Simulation summary

- Y4P2TeSe in C2/m: PET-MAD-S 1.6 (machine-learned potential) formation energy per atom -1.91 eV/atom
- zirconium titanium nitride (Zr3Ti2N5) in #71: PET-MAD-S 1.6 (machine-learned potential) formation energy per atom -1.93 eV/atom
- LaZr2Ir2 intermetallic in #139: GGA-PBEsol formation energy per atom -0.72 eV/atom
- Al2B6N5P3 in #156: HSE formation energy per atom -0.54 eV/atom